## B₂NSb, two-dimensional crystal
r²SCAN results
ionization energy: 4.70 eV

## L12 TaIr₃
r²SCAN results
bulk modulus: 351 GPa

## Zr6Co4AgAu [I4/mmm], +0.5% uniaxial strain along [001]
PET-MAD-S 1.6 (machine-learned potential) results
volume: 17.2 Å³/atom

## WMn2Ge [P4/mmm]
HSE12s results
theoretical band gap: 0.00 eV

## PdNi₅Te₆Se₂ [#160]
r²SCAN results
volume: 21.2 Å³/atom

## ZrIr7 [Fm-3m]
r²SCAN results
volume: 14.9 Å³/atom

## BT2 [#62], +1.5% biaxial strain in the (100) plane
rigid-ion Morse (force field) results
energy relative to the unstrained cell: 3.432 meV/atom
mean in-plane stress, positive in tension: 2.609 GPa

## cubic cesium manganese trichloride
LDA results
net moment: 0.00 μB/atom

## Ca3MgS4 [Cmmm]
evGW0@PBEsol results
onset of strong absorption (10 per μm): 5.463 eV
reflectance at 589 nm: 12.93 %
refractive index at 589 nm: 2.123
extinction coefficient at 589 nm: 0.000
refractive index at 193 nm: 3.064
extinction coefficient at 193 nm: 0.986

## SnVMoS₆ [#156], at 4 GPa
rev-vdW-DF2 results
theoretical band gap: 0.00 eV

## Pt₂Mg₃ [#164]
PET-OMat-S (machine-learned potential) results
remark: without LO-TO splitting
top optical phonon: 296 cm-1

## NbPt₂S₄Se₂ [#12], at 6 GPa
LDA results
density of states within about 0.2 eV of the Fermi level: 0.488 states/eV per atom

## LaYIr₂Zn [#59], at 4.5 GPa
r²SCAN results
density of states within about 0.4 eV of the Fermi level: 0.518 states/eV per atom

## MgCoIrSn [#216], +3% biaxial strain in the (110) plane
vdW-DF-cx results
density of states within about 0.2 eV of the Fermi level: 0.499 states/eV per atom
mean Fermi velocity: 3.716 10⁵ m/s
spin polarisation near the Fermi level: 28.33 %
largest spin moment on one atom: 0.321 μB

## Mg₅CrNi₂O₈ [#123]
r²SCAN results
energy of formation: -2.36 eV/atom

## La₂ZrScGa₄ [#123]
r²SCAN results
theoretical band gap: 0.00 eV